Simulation summary

## NbMo2SiC4 in P3m1, No. 156, 30% unlike-species pairs, P3m1 ordering
PBEsol results
E_form: 0.29 eV atom⁻¹